DFT results

Ti2Mn4Al3 [P-3m1, no. 164] / r²SCAN / shear modulus G 66.7 GPa / tensile modulus 161 GPa / transverse contraction ratio 0.21 / calculated density 5.15 g/cm³ / hydrostatic bulk modulus 91.1 GPa / universal anisotropy factor A_U 1.4
InZr2Te4 [P2/m, no. 10] / r²SCAN+rVV10 / shear modulus G 18.7 GPa / tensile modulus 46.0 GPa / transverse contraction ratio 0.23 / calculated density 5.80 g/cm³ / hydrostatic bulk modulus 27.4 GPa / universal anisotropy factor A_U 0.57
C5H5N6NaO [P21/c] / r²SCAN+rVV10 / shear modulus G 9.1 GPa / tensile modulus 23.8 GPa / transverse contraction ratio 0.31 / calculated density 1.74 g/cm³ / hydrostatic bulk modulus 18.1 GPa / universal anisotropy factor A_U 5.2
La2Rh4AlSi3 [P-4m2, no. 115] / r²SCAN / shear modulus G 46.0 GPa / tensile modulus 125 GPa / transverse contraction ratio 0.36 / calculated density 7.49 g/cm³ / hydrostatic bulk modulus 145 GPa / universal anisotropy factor A_U 0.31
Sr2NiSi3 [Fmmm, no. 69] / r²SCAN / shear modulus G 49.4 GPa / tensile modulus 120 GPa / transverse contraction ratio 0.21 / calculated density 3.97 g/cm³ / hydrostatic bulk modulus 68.0 GPa / universal anisotropy factor A_U 0.33
Ca2MgCu4Si3 [P-4m2, no. 115] / r²SCAN / shear modulus G 43.2 GPa / tensile modulus 111 GPa / transverse contraction ratio 0.29 / calculated density 4.37 g/cm³ / hydrostatic bulk modulus 86.8 GPa / universal anisotropy factor A_U 0.29
In2AlSb3 [I-4m2, no. 119] / r²SCAN+rVV10 / shear modulus G 25.2 GPa / tensile modulus 64.7 GPa / transverse contraction ratio 0.28 / calculated density 5.26 g/cm³ / hydrostatic bulk modulus 49.7 GPa / universal anisotropy factor A_U 0.53
Sr2Zn3 [Cmcm, no. 63] / r²SCAN / shear modulus G 11.6 GPa / tensile modulus 30.9 GPa / transverse contraction ratio 0.33 / calculated density 4.45 g/cm³ / hydrostatic bulk modulus 30.1 GPa / universal anisotropy factor A_U 0.88
Sc5Zr3N8 [R-3m, no. 166] / r²SCAN / shear modulus G 173 GPa / tensile modulus 416 GPa / transverse contraction ratio 0.20 / calculated density 5.45 g/cm³ / hydrostatic bulk modulus 231 GPa / universal anisotropy factor A_U 0.00
molybdenum tetrafluoride (MoF4) [P1, no. 1] / r²SCAN+U+rVV10 / shear modulus G 20.6 GPa / tensile modulus 53.5 GPa / transverse contraction ratio 0.30 / calculated density 4.63 g/cm³ / hydrostatic bulk modulus 32.2 GPa / universal anisotropy factor A_U 46
NH4TcO4 [I4_1/a, no. 88] / r²SCAN+rVV10 / shear modulus G 10.7 GPa / tensile modulus 28.5 GPa / transverse contraction ratio 0.33 / calculated density 2.85 g/cm³ / hydrostatic bulk modulus 27.0 GPa / universal anisotropy factor A_U 0.96; vs experimental value: density = 2.73 g/cm³
La4N2S3 [C2/c] / r²SCAN / shear modulus G 33.1 GPa / tensile modulus 85.8 GPa / transverse contraction ratio 0.30 / calculated density 5.28 g/cm³ / hydrostatic bulk modulus 67.9 GPa / universal anisotropy factor A_U 0.72